Calculated properties

Task: estimate the DFT (r2SCAN) result for VMo2Cr3 [Cmmm].
Answer: ω_p 5.81 eV, root-mean-square Fermi velocity 6.66 ×10⁵ m/s, ρλ 10.1 ×10⁻¹⁶ Ω m², smallest principal plasma frequency 5.30 eV, largest principal value of ω_p 6.14 eV and ρ_0λ along the best axis 9.19 ×10⁻¹⁶ Ω m²

Q: What does DFT (r2SCAN) give for ZrTaCN [R3m] (remark: metallic, and in good metals electrons carry most of the heat)?
A: The electron thermal conductivity k_e at 300 K (WF law) is 36 W/(m·K), the Pugh's ratio B/G is 1.61, the longitudinal elastic wave velocity (v_l) is 7.04 km s⁻¹, the transverse sound velocity is 4.10 km s⁻¹, the mean sound velocity v_m is 4.55 km s⁻¹, the Θ_D is 597 K and the amorphous limit of the lattice thermal conductivity is 1.6 W/(m·K).

Task: estimate the r2SCAN+rVV10 result for VSeI [I-4m2].
Answer: splitting between the top valence band and the next same-spin band 0.00 eV

Q: What does r2SCAN+rVV10 give for In4I4Br [C2/m]?
A: The N(E_F) including spin-orbit coupling is 0.49 per eV per atom.

Task: estimate the DFT (r2SCAN) result for Tm2Co7B3 [P6/mmm].
Answer: average atomic basin volume of thulium from Bader analysis 13.6 Å3, average atomic basin volume of cobalt from Bader analysis 11.9 Å3 and average atomic basin volume of boron from Bader analysis 8.2 Å3

Task: estimate the DFT (r2SCAN) result for LaY2Al3 [P4/mmm].
Answer: La 5d orbital occupancy per atom 2.3, occupied La 5d band center relative to the Fermi level -1.95 eV, La 4f orbital occupancy per atom 0.2, occupied La 4f band center relative to the Fermi level -1.10 eV, Y 4d orbital occupancy per atom 2.2 and occupied Y 4d band center relative to the Fermi level -2.14 eV

Q: What does DFT (r2SCAN) give for Zr3NiPt2ZnIn2 [Amm2]?
A: The principal EFG component V_zz at the Ni site is 2.33 ×10²¹ V/m², the η_Q(Ni) is 0.87, the magnitude of the Ni quadrupole coupling constant is 9.12 MHz, the maximum nickel nuclear quadrupole resonance (NQR) frequency is 5.10 MHz, the principal EFG component V_zz at the Zn site is 0.60 ×10²¹ V/m² and the η_Q(Zn) is 0.89.

Task: estimate the DFT (r2SCAN) result for Pt8AuB5 [C2/m].
Answer: unscreened Drude plasma energy 3.97 eV, minimum principal-axis bare plasma energy ħω_p,min 3.84 eV, lowest-energy plasmon 19.78 eV, solar absorptivity of the opaque material 44 %, visible transmittance T_vis at a film thickness of 10 nm 24 % and width of the hyperbolic region 0.00 eV

Q: What does DFT (r2SCAN) give for Hf2RhZn [P4/mmm]?
A: The colour parameter L* is 77, the CIELAB a* is -1, the b* (CIELAB color) is 8 and the C*_ab is 8.

Q: What does DFT (r2SCAN) give for TaNbCo [Fmmm]?
A: The C44 is 78.6 GPa, the C55 is 79.8 GPa and the C66 is 74.1 GPa.

Task: estimate the DFT (r2SCAN) result for RbNaTiF6 [P312].
Answer: Rb 4p orbital occupancy per atom 6.0, centroid of the occupied Rb 4p PDOS (E_VBM = 0) -6.01 eV, Ti 3d orbital occupancy per atom 1.7, centroid of the occupied Ti 3d PDOS (E_VBM = 0) -2.25 eV, F 2p orbital occupancy per atom 5.6 and centroid of the occupied F 2p PDOS (E_VBM = 0) -1.07 eV

Q: What does DFT (r2SCAN) give for Ca3Ni2Ge4 [C2/m]?
A: The nearest-neighbour bond length d(Ni–Ge) is 2.27 Å and the nearest-neighbour bond length d(Ca–Ge) is 3.14 Å.

Q: What does DFT (r2SCAN) give for Hf2NbNi [P4/mmm]?
A: The volume per atom is 18 A^3/atom.

Q: What does DFT (r2SCAN) give for Rh3Ir4Pt2 [C2/m]?
A: The worst-axis ρ_0λ is 6.53 ×10⁻¹⁶ Ω m².

Task: estimate the DFT (r2SCAN) result for Li2CeCoH8 [P-3m1].
Answer: magnitude of the Co quadrupole coupling constant 21.7 MHz and maximum cobalt nuclear quadrupole resonance (NQR) frequency 4.65 MHz

Q: What does DFT (r2SCAN) give for MgAg4 [C2/m]?
A: The imaginary part of the dielectric constant due to interband transitions at 0.5 eV is 82, the imaginary part of the dielectric constant due to interband transitions at 0.75 eV is 21, the imaginary part of the dielectric constant due to interband transitions at 1 eV is 8.4, the imaginary part of the dielectric constant due to interband transitions at 1.25 eV is 4.4, the imaginary part of the dielectric constant due to interband transitions at 1.5 eV is 2.7 and the imaginary part of the dielectric constant due to interband transitions at 2 eV is 1.6.